DFT results

baddeleyite-type hafnium dioxide, Mg(i) defect by HSE (remark: the guest may have taken a host atom's site; this charge state isn't settled) -> nearest-neighbour Mg–O distance, charge state -2 1.93 angstrom